DFT results

Calculations on Nb5Si3 (space group I4/mcm) (+3% uniaxial strain along [100], other dimensions held) with HSE06 yield a density of states within about 0.4 eV of the Fermi energy of 0.339 states/eV per atom, an E_strain of 17.52 meV atom⁻¹ and an axial stress under uniaxial loading (tensile positive) of 11.34 GPa.